First-principles data

compound & symmetry & case & theory & remark & computed band gap [eV] \\
\hline
In$_{4}$N$_{2}$PSb & P3m1 & on the lattice of In4N2PAs & PBEsol+D3(BJ) & - & 0.00 \\
Y$_{2}$OSeF$_{2}$ & R$\bar{3}$m & - & HSE06 & - & 3.68 \\
TaNi$_{2}$Cu & I4/mmm & on the lattice of HfNi2Cu & PBEsol & - & 0.00 \\
Y2MnZnC & P4/mmm & - & GAM & - & 0.00 \\
Ag$_{3}$TaSe$_{2}$Te$_{2}$ & Cmm2 & - & HSE06 & - & 2.03 \\
InGa$_{3}$P$_{3}$Sb & R3m & - & HSE12s & - & 0.00 \\
Ca2LaRuO6 & P-1 & - & LDA & not the ground state & 0.00 \\
Hf$_{2}$Zr$_{2}$O & P$\bar{3}$m1 & - & PBEsol & - & 0.00 \\